DFT results

* Cu4InBi (P-6m2, No. 187), 12 GPa: TPSS mean density of states in a window of roughly ±0.2 eV centred on EF 0.301 states/eV per atom
* rutile molybdenum dioxide, uniaxial [001] strain of +2.4%: PBE (remark: doubtful) mean density of states in a window of roughly ±0.2 eV centred on EF 0.248 states/eV per atom, spin polarization ratio near the Fermi energy 78.85 %
* La2FeAlO6 (P4/mmm, No. 123), 10 GPa: PBE mean density of states in a window of roughly ±0.2 eV centred on EF 0.253 states/eV per atom, spin polarization ratio near the Fermi energy -56.93 %
* rhenium tetraboride (Immm, No. 71), +2.25% (010) biaxial strain: optB88-vdW mean density of states in a window of roughly ±0.2 eV centred on EF 0.224 states/eV per atom